Computed values

tetragonal ordered PbZnSe0.5Te1.5 [P-4m2, no. 115]; AK13; electron effective mass 1.58 m_e
triclinic CrWO4 [P-1, no. 2]; MACE-MPA-0 (machine-learned potential); volume 11.2 Å³/atom
cubic UCo4Pb [F-43m, no. 216]; hybrid DFT (HSE06); formation energy 0.51 eV/atom
tetragonal Y2Au5P2 [P4/mmm, no. 123]; r²SCAN+rVV10; density of states within about 0.2 eV of the Fermi level 0.426 states/eV per atom
tetragonal SrCaCoMoO6 [P4_2/m, no. 84]; DFT (PBEsol); magnetic moment 0.30 μB/atom
rhombohedral CrFe3S6 [R-3, no. 148]; DFT (PBEsol); formation energy -0.55 eV/atom
tetragonal AgCdHgBSe4 [I-4, no. 82], uniaxial strain ∥ [100]: +3%, transverse dimensions constant; GW (G0W0 from r²SCAN); calculated smallest direct gap 0.642 eV
C2HgN2Te2 [C2/m]; rev-vdW-DF2; volume 25.4 Å³/atom
orthorhombic cadmium ferrite [Imma, no. 74]; DFT (PBEsol); bulk modulus 163 GPa
orthorhombic FeRu3Al12 [Amm2, no. 38], biaxial ε_∥ = -0.75%, (001) plane; DFT (PBEsol); volume 16.5 Å³/atom
orthorhombic LaMoN3 [Ama2, no. 40], at the lattice parameters of YMoN3; hybrid DFT (HSE06); onset of strong absorption (10 per μm) 2.974 eV; reflectance at 589 nm 25.76 %; refractive index at 589 nm 3.062; extinction coefficient at 589 nm 0.002; refractive index at 193 nm 2.402; extinction coefficient at 193 nm 1.656
triclinic C16H12N8S2 [P-1, no. 2]; r²SCAN+D3(BJ) (remark: doubtful); hole mass (harmonic mean over directions) 3.625 m_e